Computed values

H1 Li1 Pd1 in P4/mmm, #123, r2SCAN-optimized geometry | PBEsol | Fermi velocity averaged over the Fermi surface: 9.84 ×10⁵ m/s
Al1 Hf3 N1 in Cmcm, #63, DFT-r2SCAN optimised structure, a_0 < c_0 < b_0 | HSE06 | Fermi velocity averaged over the Fermi surface: 5.88 ×10⁵ m/s
Ru1 Si1 Ti1 in Pnma, #62, DFT-r2SCAN optimised structure, b_0 < a_0 < c_0 | LAK | Fermi velocity averaged over the Fermi surface: 2.41 ×10⁵ m/s
Li1 Pd2 Sn1 in Fm3̄m, #225, r2SCAN-optimized geometry | r2SCAN + spin-orbit coupling (remark: the lattice has imaginary phonons at 295 K in one or more functionals) | Fermi velocity averaged over the Fermi surface: 9.72 ×10⁵ m/s
Ca1 Ge1 Ni1 in P4/nmm, #129, r2SCAN-optimized geometry | r2SCAN | Fermi velocity averaged over the Fermi surface: 4.38 ×10⁵ m/s
Hg2 Sr1 in P6/mmm, #191, r2SCAN-optimized geometry | HSE06 (remark: the lattice has imaginary phonons at 295 K in one or more functionals) | Fermi velocity averaged over the Fermi surface: 8.39 ×10⁵ m/s
Hg1 K1 in P1̄, #2, structure optimized with r2SCAN, axes chosen so that c > b > a | r2SCAN | Fermi velocity averaged over the Fermi surface: 5.33 ×10⁵ m/s
Ca1 Zn2 in Imma, #74, structure optimized with r2SCAN, axes chosen so that c > b > a | LAK | Fermi velocity averaged over the Fermi surface: 6.97 ×10⁵ m/s
B2 OsSi, r2SCAN-optimized geometry | HSE06 | Fermi velocity averaged over the Fermi surface: 13.7 ×10⁵ m/s
Au1 Ge1 La1 in P6₃mc, #186, r2SCAN-optimized geometry | r2SCAN | Fermi velocity averaged over the Fermi surface: 4.19 ×10⁵ m/s
cubic Laves phase Al₂Sc, r2SCAN-optimized geometry | r2SCAN | Fermi velocity averaged over the Fermi surface: 4.92 ×10⁵ m/s
LiIrIn2 in Fm-3m, r2SCAN structure | r2SCAN + spin-orbit coupling | Fermi velocity averaged over the Fermi surface: 9.18 ×10⁵ m/s
hexagonal TaB₂, r2SCAN-optimized geometry | HSE06 | Fermi velocity averaged over the Fermi surface: 11.3 ×10⁵ m/s
B2 La5 N6 in C2/m, #12, r²SCAN geometry, b < c < a setting | r2SCAN | Fermi velocity averaged over the Fermi surface: 4.92 ×10⁵ m/s
Ge1 Nb1 Pt1 in Pnma, #62, DFT-r2SCAN optimised structure, b_0 < a_0 < c_0 | HSE06 | Fermi velocity averaged over the Fermi surface: 3.76 ×10⁵ m/s
La3 Pd5 Si1 in Imma, #74, DFT-r2SCAN optimised structure, a_0 < c_0 < b_0 | r2SCAN | Fermi velocity averaged over the Fermi surface: 3.30 ×10⁵ m/s
orthorhombic PdSi, DFT-r2SCAN optimised structure, b_0 < a_0 < c_0 | r2SCAN + spin-orbit coupling | Fermi velocity averaged over the Fermi surface: 8.33 ×10⁵ m/s
Zr₂TlC MAX phase, r2SCAN-optimized geometry | HSE06 | Fermi velocity averaged over the Fermi surface: 7.79 ×10⁵ m/s
Ir5 Sn7 in I4mm, #107, r2SCAN-optimized geometry | r2SCAN + spin-orbit coupling | Fermi velocity averaged over the Fermi surface: 3.65 ×10⁵ m/s
As3 W2 in C2/m, #12, r²SCAN geometry, b < c < a setting | HSE06 | Fermi velocity averaged over the Fermi surface: 4.25 ×10⁵ m/s
antifluorite Ir₂P, r2SCAN-optimized geometry | PBEsol (remark: the lattice has imaginary phonons at 295 K in one or more functionals) | Fermi velocity averaged over the Fermi surface: 11.2 ×10⁵ m/s
La1 Pd1 Sn1 in Pnma, #62, DFT-r2SCAN optimised structure, b_0 < a_0 < c_0 | r2SCAN | Fermi velocity averaged over the Fermi surface: 3.26 ×10⁵ m/s
RbCu4S3 in P4/mmm, r2SCAN structure | HSE06 | Fermi velocity averaged over the Fermi surface: 3.70 ×10⁵ m/s
Au3 K2 in Immm, #71, structure optimized with r2SCAN, axes chosen so that c > b > a | LAK | Fermi velocity averaged over the Fermi surface: 10.3 ×10⁵ m/s
Pb1 Pd1 Y1 in P6̄2m, #189, r2SCAN-optimized geometry | PBEsol | Fermi velocity averaged over the Fermi surface: 4.88 ×10⁵ m/s
Ba2 Na1 O1 in Cmme, #67, DFT-r2SCAN optimised structure, a_0 < c_0 < b_0 | r2SCAN (remark: without dispersion, so weakly bound layers or chains may lie too far apart) | Fermi velocity averaged over the Fermi surface: 4.64 ×10⁵ m/s
P7 Pd9 Zr5 in Amm2, #38, DFT-r2SCAN optimised structure, a_0 < c_0 < b_0 | PBEsol | Fermi velocity averaged over the Fermi surface: 2.18 ×10⁵ m/s
ε-Ti₂N in P4₂/mnm, #136, r2SCAN-optimized geometry | HSE06 | Fermi velocity averaged over the Fermi surface: 5.13 ×10⁵ m/s
Zr5AgSb3 in P63/mcm, r2SCAN structure | LAK | Fermi velocity averaged over the Fermi surface: 3.85 ×10⁵ m/s
shandite Rh₃Tl₂S₂, r2SCAN-optimized geometry | PBEsol | Fermi velocity averaged over the Fermi surface: 3.13 ×10⁵ m/s
LaIr5 in P6/mmm, r2SCAN structure | r2SCAN | Fermi velocity averaged over the Fermi surface: 4.36 ×10⁵ m/s
C1 Cl1 La2 in R3̄m, #166, r2SCAN-optimized geometry | LAK | Fermi velocity averaged over the Fermi surface: 5.39 ×10⁵ m/s